First-principles data

PBE0-D3(BJ) predicts that gaseous V(NH2)4 has a dipole moment of 0.00 D, a HOMO energy of -6.30 eV, a computed HOMO-LUMO gap of 5.23 eV, a zero-point energy of 266.3 kJ/mol, a standard entropy at 298 K of 366 J/(mol K) and a harmonic wavenumber of the strongest infrared band of 736 cm-1. r2SCAN gives missing O atom with N added, near the boundary of amorphous SiO₂ on amorphous InGaZnO₄ (model 2) (depth in a-InGaZnO₄ = 1.3 Å, relative to interface 2) (remark: one site in one model; the glass itself may hold the carrier; includes a wider rearrangement of the stack; the same calculation in HSE06 missed its lab check) a transition level above valence band of amorphous InGaZnO4 (+3/+2) of 0.71 eV and a transition level above valence band of amorphous InGaZnO4 (+2/-1) of 1.14 eV. rev-vdW-DF2//r²SCAN+rVV10 gives tricarbonyl(trimethylenemethane)ruthenium adsorbed on β-Si₃N₄(0001) with surface group densities of 6.0 nm⁻² (OH) and 6.0 nm⁻² (NH) (1.50 nm² supercell) (remark: not checked against measurements; the slab has a lower form) a molecular adsorption energy (negative if bound) of -0.50 eV. ωB97X-D3(BJ) gives gaseous Sn(O2CH)⁻ (triplet, rearranged, anion of: (formato)tin) a shortest Sn-O distance of 2.191 Å. ωB97M-V//ωB97X-D3(BJ) predicts that the gas-phase electron-impact dissociative ionization e + C₂H₃Cl → C₂H₃⁺ + Cl + 2e (parent molecule: chloroethylene) has a thermochemical threshold energy at 0 K of 12.52 eV. HSE06 gives polar o-Hf₀.₅Zr₀.₅O₂ co-doped on the cation sublattice with Ge (3.12%) and Ti (3.12%) (cell and ions relaxed to zero stress, single Hf₁₅Zr₁₅GeTiO₆₄ SQS cell, single-domain state, 1 along the long axis, 3 along P measured from the fluorite phase) (remark: not checked against measurements) an elastic constant C11 of 277 GPa, an elastic constant C22 of 389 GPa, an elastic constant C33 of 392 GPa, an elastic constant C23 of 125 GPa, an elastic constant C13 of 73 GPa and an elastic constant C12 of 103 GPa. harmonic transition-state theory on rev-vdW-DF2 gives the reaction Si2H6* → 2 SiH3* on Sc/Si-terminated ScSi(010) (axes c < a < b) (remark: this method missed its lab check on barriers; the barrier may be too low, as DFT didn't follow the whole path; an earlier saddle may be higher; the saddle is mainly another motion than the bond's breaking) a log10 of the forward rate constant in s⁻¹ (200 °C) of 8.1, a log10 of the forward rate constant in s⁻¹ (300 °C) of 9.0, a log10 of the forward rate constant in s⁻¹ (400 °C) of 9.7, a log10 of the backward rate constant in s⁻¹ (300 °C, per site at unit coverages) of 6.1 and a log10 of the reaction probability per collision from the gas (300 °C) of 0.0. HSE06 predicts that the self-trapped-hole peroxide state (q = +2) in amorphous InGaZnO₄ quenched at 270 K/ps (on atoms within a few Å of an O site at the top of the valence band, originally bonded to Zn at 1.95 Å, In at 2.10 Å, Ga at 2.12 Å, Ga at 2.13 Å) (remark: a learned potential made the glass; not checked against measurements, and a related check on crystals missed; one site in one model; includes a lasting rearrangement of the glass) has a transition level below conduction band (+2/0) of 1.68 eV and a transition level above valence band (+2/0) of 0.78 eV. HSE06 predicts that an O–O defect pair (Oᵢ–Oᵢ) in α-quartz silica (P3₂21, No. 154) (charge 0, spin 1, about C1 symmetry, nucleus: Si with 4 O at 1.60 to 1.62 Å, 2.82 Å from the atom with the most spin) has a net spin on the atom (in its Voronoi cell) of 0.000 electrons. HISS predicts that V_O defect in the interface region of a-Al₂O₃ on a-InGa₃Zn₂O₈ (depth in a-InGa₃Zn₂O₈ = 4.9 Å, relative to interface 1) (remark: one site in one model; shallow levels aren't counted; a lower structure may be missing) has a stable charge with the Fermi level at the VBM of amorphous InGa3Zn2O8 of 2 e and a stable charge with the Fermi level at the CBM of amorphous InGa3Zn2O8 of 0.00 e. r2SCAN gives a Ca–C defect pair (CaAl–CAl) in corundum (alumina) (charge -2, C1 symmetry, local vibrational mode: the highest of 2, mainly a stretch of O-C) a share of the mode's kinetic energy (on the defect's C) of 0.59, a share of the mode's kinetic energy (on an O 1.31 Å from the defect's C) of 0.36 and an angle of the motion from the c axis (for the defect's C) of 50 degrees. r2SCAN predicts that the full 60° dislocation in silicon (Si) (Fd-3m, No. 227) (Burgers vector 1/2⟨110⟩, line along ⟨110⟩, glide plane (111), core structure: glide set, with a 5/7 ring and its core atoms paired along the line, dipole array with cores 18 Å apart) (remark: not checked against measurements) has a line energy (core and elastic parts) of 1.094 eV/Å, a prelogarithmic elastic factor of 0.602 eV/Å and an excess volume per unit length of 1.2 Å³/Å.